## ordered Ni2Sn0.5Ge0.5 (space group #31), slab: large
r²SCAN results
remark: +0.57 eV on another face
r2SCAN adsorption energy of H relative to that of Cl: 0.78 eV

## BiCuS (space group #1)
r²SCAN results
remark: +0.66 eV and +1.28 eV on other faces
r2SCAN adsorption energy of H relative to that of Cl: 0.93 eV

## ordered Ni2Ge0.5Si0.5 (space group #11), slab: large
r²SCAN results
remark: +0.50 eV on another face
r2SCAN adsorption energy of H relative to that of Cl: 0.81 eV

## Ni4B3 (space group C2/c), slab: large
r²SCAN results
remark: +0.70 eV and +0.85 eV on other faces
r2SCAN adsorption energy of H relative to that of Cl: 0.98 eV